First-principles data

With PW6B95-D3(BJ)//ωB97X-D3(BJ), we obtain for the gas-phase oxidative addition MoCp2 + H2O → MoHCp2(OH) (remark: the same calculation in ωB97M-V missed its lab check on activation energies) an enthalpic barrier at 298 K from infinitely separated reactants along the singlet reaction path of 44.1 kJ mol⁻¹.
Calculations on the gas-phase reaction Ru(C2H5)Cp(CO) + Si(OH)2(OSiH3)2 → RuH(OSi(OH)(OSiH3)2)(C2H5)Cp(CO) (second reactant: a molecular model of a geminal silanol; surface modeled: silica) with PW6B95-D3(BJ)//ωB97X-D3(BJ) (remark: not checked against measurements) yield an enthalpic barrier at 298 K from infinitely separated reactants along the singlet reaction path of 67.6 kJ mol⁻¹.
Calculations on the gas-phase reaction Al(CH3CH(CH3)O)I2 → Al(CH3)I2 + CH3CHO with rev-vdW-DF2//PBE0-D3(BJ) (remark: the same calculation in ωB97M-V missed its lab check on main-group barriers; the saddle lies below the separated products) yield a ΔH‡ at 298 K for one step of 133.6 kJ mol⁻¹.
With ωB97M-V//PBE0-D3(BJ), we obtain for the gas-phase reaction Sb(OiPr)3 + H2O → Sb(OH)(OiPr)2 + iPrOH (remark: not checked against measurements; the barrier from the reactants' complex may be much higher) a one-step barrier height in enthalpy at 298 K with respect to the free reactants of 32.7 kJ mol⁻¹, a one-step Gibbs activation energy at 298 K and 1 bar with respect to the free reactants of 82 kJ mol⁻¹, a one-step Gibbs activation energy at 500 K and 1 bar with respect to the free reactants of 115 kJ mol⁻¹ and a one-step Gibbs activation energy at 700 K and 1 bar with respect to the free reactants of 148 kJ mol⁻¹.
With ωB97M-V//PBE0-D3(BJ), we obtain for the gas-phase reaction SiH2Br2 + HF → SiHFBr2 + H2 (remark: not checked against measurements; the barrier from the reactants' complex may be much higher) a one-step barrier height in enthalpy at 298 K with respect to the free reactants of 125.1 kJ mol⁻¹, a one-step Gibbs activation energy at 298 K and 1 bar with respect to the free reactants of 164 kJ mol⁻¹, a one-step Gibbs activation energy at 500 K and 1 bar with respect to the free reactants of 191 kJ mol⁻¹ and a one-step Gibbs activation energy at 700 K and 1 bar with respect to the free reactants of 219 kJ mol⁻¹.
Calculations on the gas-phase reaction Bi(NEtMe)3 → Bi(NHMe)(NEtMe)2 + C2H4 with r2SCAN-D4//PBE0-D3(BJ) (remark: not checked against measurements) yield an enthalpy of activation, ΔH‡, at T = 298 K for one step of 232.0 kJ mol⁻¹.
Calculations on the gas-phase reaction Ba(OEt)2 → Ba(OH)(OEt) + C2H4 with r2SCAN-D4//PBE0-D3(BJ) (remark: not checked against measurements) yield an enthalpy of activation, ΔH‡, at T = 298 K for one step of 244.0 kJ mol⁻¹.
Calculations on the gas-phase reaction WF6 + H2 → WHF5 + HF with ωB97M(2)//PBE0-D3(BJ) (remark: not checked against measurements) yield a one-step barrier height in enthalpy at 298 K with respect to the free reactants of 188.6 kJ mol⁻¹.
With PBE0-D3(BJ)//ωB97X-D3(BJ), we obtain for the gas-phase protolysis GeCl4 + CH3OH → GeCl3OCH3 + HCl (remark: the same calculation in ωB97M-V missed its lab check on activation energies) an enthalpic barrier at 298 K from infinitely separated reactants along the singlet reaction path of 62.7 kJ mol⁻¹.
Calculations on the gas-phase reaction NH3 + Si(CH3)(OSiH3)3 → CH4 + Si(NH2)(OSiH3)3 (second reactant: a molecular model of a methyl; surface modeled: a low-k organosilicate) with PW6B95-D3(BJ)//ωB97X-D3(BJ) (remark: not checked against measurements) yield an enthalpic barrier at 298 K from infinitely separated reactants along the singlet reaction path of 203.6 kJ mol⁻¹.
Calculations on the gas-phase reaction MgH2 + H2O → MgH(OH) + H2 with PBE0-D3(BJ) (remark: not checked against measurements; the reactants first form a complex; the barrier from the reactants' complex may be much higher) yield a one-step barrier height in enthalpy at 298 K with respect to the free reactants of -45.9 kJ mol⁻¹ and a ΔS^‡ of the elementary step at 298 K and 1 bar, vs. separated reactants of -110 J/(mol K).
Calculations on the gas-phase reaction Ta((CH3)3CN)(N(CH3)2)3 → TaH((CH3)3CN)(N(CH3)2)2 + CH3NCH2 with PBE0-D3(BJ) (remark: the same calculation in ωB97M-V missed its lab check on main-group barriers; the saddle lies below the separated products) yield a ΔH‡ at 298 K for one step of 192.9 kJ mol⁻¹ and an entropy of activation at 298 K and 1 bar for a single step of -5 J/(mol K).
Calculations on the gas-phase ligand-exchange reaction SiHCl3 + AlH3 → SiH2Cl2 + AlH2Cl with PBE0-D3(BJ)//ωB97X-D3(BJ) (remark: not checked against measurements) yield an enthalpic barrier at 298 K from infinitely separated reactants along the singlet reaction path of -7.6 kJ mol⁻¹.
With ωB97M-V//PBE0-D3(BJ), we obtain for the gas-phase reaction BBr3 + HF → BFBr2 + HBr (remark: not checked against measurements; the barrier from the reactants' complex may be much higher) a one-step barrier height in enthalpy at 298 K with respect to the free reactants of 51.3 kJ mol⁻¹, a one-step Gibbs activation energy at 298 K and 1 bar with respect to the free reactants of 91 kJ mol⁻¹, a one-step Gibbs activation energy at 500 K and 1 bar with respect to the free reactants of 119 kJ mol⁻¹ and a one-step Gibbs activation energy at 700 K and 1 bar with respect to the free reactants of 147 kJ mol⁻¹.
Calculations on the reaction of Al(C2H5)3 with HCl to form Al(C2H5)2Cl and C2H6 in the gas phase with PBE0-D3(BJ)//ωB97X-D3(BJ) (remark: the same calculation in ωB97M-V missed its lab check on activation energies) yield an enthalpic barrier at 298 K from infinitely separated reactants along the singlet reaction path of -21.9 kJ mol⁻¹.
With r2SCAN-D4//ωB97X-D3(BJ), we obtain for the reaction of RhCl(PF3)2 with SiH4 to form Rh(SiH3)(PF3)2 and HCl in the gas phase (remark: not checked against measurements; the saddle lies below the separated products) an enthalpic barrier at 298 K from infinitely separated reactants along the singlet reaction path of -1.7 kJ mol⁻¹.
Calculations on the gas-phase reaction SiH3(NSi2H6) + H2O → SiH2(NSi2H6)(OH) + H2 (NSi2H6: disilylamido) with ωB97M(2)//PBE0-D3(BJ) (remark: not checked against measurements; the barrier from the reactants' complex may be much higher) yield a one-step barrier height in enthalpy at 298 K with respect to the free reactants of 134.7 kJ mol⁻¹.
With PBE0-D3(BJ)//ωB97X-D3(BJ), we obtain for the gas-phase reaction CoCp(CO) + Si(OH)(NH2)3 → CoH(OSi(NH2)3)Cp(CO) (second reactant: a molecular model of a silanol on nitride; surface modeled: silicon nitride) (remark: not checked against measurements) a ΔH‡(298 K) relative to separated reactants on the triplet surface of 116.6 kJ mol⁻¹.
With CCSD(T)//PBE0-D3(BJ), we obtain for the gas-phase reaction Al(CH3CH(CH2)CH3)2F → AlH(CH3CH(CH2)CH3)F + CH3C(CH2)CH3 (remark: the same calculation in ωB97M-V missed its lab check on main-group barriers) a ΔH‡ at 298 K for one step of 121.6 kJ mol⁻¹.
Calculations on the gas-phase reaction HfCp2Cl2 + Si(NH2)3 → HfCp2Cl + SiCl(NH2)3 (second reactant: a molecular model of a K centre, which is a threefold Si with an unpaired electron; surface modeled: silicon nitride) with r2SCAN-D4//ωB97X-D3(BJ) (remark: not checked against measurements; a far lower saddle may exist; strong spin-orbit coupling is left out) yield an enthalpy of the doublet transition state relative to the separated reactants at 298 K of -1.4 kJ mol⁻¹.
With ωB97M-V//PBE0-D3(BJ), we obtain for the gas-phase reaction MoMe6 + H2O → MoMe5(OH) + CH4 (remark: not checked against measurements; the barrier from the reactants' complex may be much higher) a one-step barrier height in enthalpy at 298 K with respect to the free reactants of 51.7 kJ mol⁻¹, a one-step Gibbs activation energy at 298 K and 1 bar with respect to the free reactants of 101 kJ mol⁻¹, a one-step Gibbs activation energy at 500 K and 1 bar with respect to the free reactants of 133 kJ mol⁻¹ and a one-step Gibbs activation energy at 700 K and 1 bar with respect to the free reactants of 166 kJ mol⁻¹.
With PBE0-D3(BJ)//ωB97X-D3(BJ), we obtain for the gas-phase ligand-exchange reaction AlCl3 + SiH2I2 → AlCl2I + SiH2ClI (remark: not checked against measurements) an enthalpic barrier at 298 K from infinitely separated reactants along the singlet reaction path of 23.0 kJ mol⁻¹.
Calculations on the gas-phase oxidative addition Rh(hfac)(CO)2 + SiH4 → RhH(SiH3)(hfac)(CO)2 (hfac: hexafluoroacetylacetonate) with PW6B95-D3(BJ)//ωB97X-D3(BJ) (remark: the same calculation in ωB97M-V missed its lab check on activation energies) yield an enthalpic barrier at 298 K from infinitely separated reactants along the singlet reaction path of 52.4 kJ mol⁻¹.
With ωB97M-V//PBE0-D3(BJ), we obtain for the gas-phase reaction TaCl4(NHiPr) → TaCl4(NH2) + propene (remark: not checked against measurements) an enthalpy of activation, ΔH‡, at T = 298 K for one step of 225.5 kJ mol⁻¹, a Gibbs free energy of activation at 298 K and 1 bar (one step) of 222 kJ mol⁻¹, a Gibbs free energy of activation at 500 K and 1 bar (one step) of 219 kJ mol⁻¹ and a Gibbs free energy of activation at 700 K and 1 bar (one step) of 216 kJ mol⁻¹.